Computed values

Compound	System	Theory	Remark	Result
InAlP2 (P-4m2) with O on 6.25% of the P sites (1.4×10²¹ cm⁻³)	ordered alloy, periodic array of neutral dopants, at the undoped r2SCAN lattice, no spin-orbit coupling	LAK on r2SCAN geometries	not checked against measurements	mag. moment/dopant 1 Bohr magnetons; local spin moment m_O 0.09 Bohr magnetons; magnetic moment on the atoms neighboring O 0.27 Bohr magnetons
4H-SiC (P63mc) with Be on 1.56% of the Si sites (7.6×10²⁰ cm⁻³)	periodic array of neutral dopants, site beside 4 C (hexagonal), at the undoped r2SCAN lattice, site symmetry 3m, no spin-orbit coupling	HSE06 on r2SCAN geometries	not checked against measurements; another form is close in energy, and other methods may prefer it; its carriers are neither clearly free nor bound	mag. moment/dopant 1.99 Bohr magnetons; local spin moment m_Be 0.09 Bohr magnetons; magnetic moment on the atoms neighboring Be 0.67 Bohr magnetons
monoclinic β-Ga2O3 (C2/m) with 4.17% of the Ga atoms replaced by Mn (1.6×10²¹ cm⁻³)	ordered array of neutral impurities, 6 nearest-neighbor O, pure host's r2SCAN lattice, local symmetry C_s, spin-orbit coupling neglected	DFT-r2SCAN	not checked against measurements; another form is close in energy, and other methods may prefer it	mag. moment/dopant 4 Bohr magnetons; local spin moment m_Mn 3.70 Bohr magnetons; magnetic moment on the atoms neighboring Mn 0.11 Bohr magnetons
3C-SiC (F-43m) with Cd on 3.12% of the Si sites (1.5×10²¹ cm⁻³)	periodic array of neutral dopants, at the undoped r2SCAN lattice, no spin-orbit coupling	LAK on r2SCAN geometries	not checked against measurements	mag. moment/dopant 2 Bohr magnetons; local spin moment m_Cd 0.20 Bohr magnetons; magnetic moment on the atoms neighboring Cd 0.69 Bohr magnetons
c-Si (Fd-3m) at a substitutional V doping level of 7.7×10²⁰ cm⁻³ (atomic fraction 1.56%)	periodic neutral impurities, r2SCAN lattice of the undoped host, spin-orbit coupling neglected	DFT-r2SCAN	not checked against measurements; its carriers are neither clearly free nor bound	mag. moment/dopant 2.82 Bohr magnetons; local spin moment m_V 2.13 Bohr magnetons; magnetic moment on the atoms neighboring V -0.06 Bohr magnetons
2H-MoTe2 (P63/mmc) with P on 1% of the Te sites (2.6×10²⁰ cm⁻³)	bulk layered crystal, periodic array of neutral dopants, at the undoped r2SCAN+rVV10 lattice, no spin-orbit coupling	r2SCAN on r2SCAN+rVV10 geometries	not checked against measurements	mag. moment/dopant 0.98 Bohr magnetons; local spin moment m_P 0.17 Bohr magnetons; magnetic moment on the atoms neighboring P 0.18 Bohr magnetons
crystalline silicon (Fd-3m) with 7.7×10²⁰ cm⁻³ of magnesium impurities occupying 1.56% of the lattice sites	periodic neutral impurities, r2SCAN lattice of the undoped host, spin-orbit coupling neglected	LAK on r2SCAN geometries	not checked against measurements; its carriers are neither clearly free nor bound	mag. moment/dopant 1.96 Bohr magnetons; local spin moment m_Mg 0.06 Bohr magnetons; magnetic moment on the atoms neighboring Mg 0.42 Bohr magnetons
2H-WS2 (P63/mmc) containing 2.3×10²¹ cm⁻³ substitutional F_S defects (6.25% of S sites)	layered bulk, q = 0 dopants in a periodic supercell, cell fixed at the host r2SCAN+rVV10 lattice, dopant site m, spin-orbit coupling not included	TASK on r2SCAN+rVV10 geometries	not checked against measurements; another form is close in energy, and other methods may prefer it	mag. moment/dopant 1 Bohr magnetons; local spin moment m_F 0.04 Bohr magnetons; magnetic moment on the atoms neighboring F 0.87 Bohr magnetons
O-doped AlP (F-43m, 6.25% of P sites substituted, 1.5×10²¹ cm⁻³)	ordered doping, neutral 3m-symmetry centers, lattice parameters constrained to undoped r2SCAN values, excluding spin-orbit coupling	DFT-r2SCAN	not checked against measurements	mag. moment/dopant 1 Bohr magnetons; local spin moment m_O 0.06 Bohr magnetons; magnetic moment on the atoms neighboring O 0.17 Bohr magnetons
Cd-doped cubic BN (F-43m) with 3.12% of the B sites substituted (2.7×10²¹ cm⁻³)	periodic neutral impurities, r2SCAN lattice of the undoped host, spin-orbit coupling neglected	TASK on r2SCAN geometries	not checked against measurements	mag. moment/dopant 1 Bohr magnetons; local spin moment m_Cd 0.14 Bohr magnetons; magnetic moment on the atoms neighboring Cd 0.47 Bohr magnetons
crystalline InGaZnO4 (R3m) at a substitutional Ta doping level of 1.4×10²¹/cm³ (Zn-site fraction 11.1%)	Ga and Zn in different layers, q = 0 dopant with periodic images, r2SCAN lattice of the undoped host, site point group m	DFT-r2SCAN	not checked against measurements; another form is close in energy, and other methods may prefer it	mag. moment/dopant 1.05 Bohr magnetons; ⟨Δa/a⟩ expected on full cell relaxation 0.681 %; Δc/c upon cell relaxation 1.019 %; fractional change in lattice spacing normal to c if the supercell were relaxed 0.512 %; solute lattice expansion coefficient (linear strain per solute number density) 5.00 Å^3; computed lattice-strain contribution to the doping-induced band gap change -0.087 eV
heavily doped AlP (F-43m) with 1.56% substitution of P by Ge ([Ge] = 3.8×10²⁰ cm⁻³)	ordered doping, neutral 3m-symmetry centers, lattice parameters constrained to undoped r2SCAN values, excluding spin-orbit coupling	TASK on r2SCAN geometries	not checked against measurements; another form is close in energy, and other methods may prefer it	mag. moment/dopant 1 Bohr magnetons; local spin moment m_Ge 0.23 Bohr magnetons; magnetic moment on the atoms neighboring Ge 0.09 Bohr magnetons